We ran PBE0-D3(BJ)//ωB97X-D3(BJ) on the gas-phase dissociative electron attachment e⁻ + Zr(OEt)4 → Zr(OEt)3⁻ + OEt (remark: not checked against measurements; a structure keeps a stray imaginary mode) and found that its thermochemical threshold energy at 0 K is 4.43 eV.

We ran r2SCAN on gold diffusing by the vacancy mechanism in Al1 Ni1 [Pm-3m, #221] (Ni sublattice, paired with V_Ni, rich limits at the elemental references or the onset of spontaneous vacancy formation, other compounds not considered) (remark: this method missed its lab check; an upper bound; diffusion in real samples may be far faster) and found that its activation energy of diffusion with equilibrium vacancies (Ni-rich) is 3.73 eV and its activation energy of diffusion with equilibrium vacancies (Al-rich) is 2.67 eV.

When the reactant complex of the gas-phase ligand exchange Ru(dmpd)2 + Al(CH3)3 → Ru(dmpd)(CH3) + Al(dmpd)(CH3)2 (singlet; dmpd: 2,4-dimethylpentadienyl) is calculated with ωB97X-D3(BJ), the Ru-C distance (bond that the reaction breaks) is 2.14 Å, the Ru-C Mayer bond order (bond that the reaction breaks) is 2.70, the Al-C distance (bond that the reaction breaks) is 1.96 Å, the Al-C Mayer bond order (bond that the reaction breaks) is 1.07, the Ru-C distance (bond that the reaction forms) is 4.91 Å and the Ru-C Mayer bond order (bond that the reaction forms) is 0.00.

We ran HISS on palladium on the hafnium site in baddeleyite-type HfO$_{2}$ (overall spin moment 1 μB when the defect charge is -1, 0 μB when it is -2, metastable arrangement when it is -1) (remark: a lower electronic state was found; the carrier changes its orbital on the way; the host also self-traps holes; from an extrapolated curve; such barriers missed their lab check, and real ones can be far lower) and found that its classical capture barrier from the configuration-coordinate curves (hole capture at charge -2) is 0.41 eV.